Q: What does r²SCAN give for a N substitutional on C (site 4 of 8) in Mo3Si5C8 (space group P3m1) (12.5% N doping)?
A: The lattice constant a is 3.060 Å, the lattice parameter c is 21.95 Å, the doped-site bond distance d_avg, averaged over the 4 nearest neighbours is 1.942 Å and the volumetric strain based on volume per atom is -1.708 %.

Task: estimate the PBE result for Nb2AsPO10 (space group P-4m2) (remark: doubtful).
Answer: direction-averaged hole mass mh (harmonic mean) 2.232 m_0

Task: estimate the HSE06@PBE result for a (110) surface slab of SiS2 (≈10-Å-thick layer).
Answer: calculated band gap 3.6 eV

Q: What does HSE06 give for Ba2SrCaTi4O12 (space group I4/mmm)?
A: The calculated band gap is 3.2 eV.

Task: estimate the r²SCAN result for the PtNiAl2(100) surface (space group I4/mmm) (film 10.4 angstroms in thickness).
Answer: mean NN distance 2.489 Å, distance between the top and bottom atomic planes of the slab 8.482 Å and shortest interatomic distance 2.400 Å

Q: What does PBE give for the HfZrO4(110) surface (space group I4_1/a) (film 3.6 angstroms in thickness) (remark: doubtful: it includes the strain energy of another functional's geometry)?
A: The E_surf is 0.9 J m-2.

Task: estimate the PBE+D3+SOC result for a two-dimensional structure of Sn2Ge2Se5S3 (remark: doubtful).
Answer: electron affinity χ 5.5 eV

Task: estimate the PBE result for the TaNb2C3(001) surface (space group Immm) (film 19.0 angstroms in thickness).
Answer: E_surf 3.0 J m-2

Q: What does r²SCAN give for a Cd substitutional on Ga in InGa3Sb4 (space group P-43m) (1/12 substitution)?
A: The lattice constant a is 6.259 Å, the doped-site bond distance d_avg, averaged over the 4 nearest neighbours is 2.783 Å and the volumetric strain based on volume per atom is 0.846 %.

Q: What does PBEsol give for the (010) surface of Pb2Bi2Te5 (space group Cm) (12.7 Å film)?
A: The E_surf is 0.2 J m-2.

Task: estimate the PBEsol result for BeZnO2 (space group Pmn2_1).
Answer: V/N 9 Å^3/atom

Task: estimate the MACE-MPA-0 (machine-learned potential) result for the Ti2SiGe(100) surface (space group Pmn2_1) (film 9.2 angstroms in thickness).
Answer: E_surf 1.7 J m-2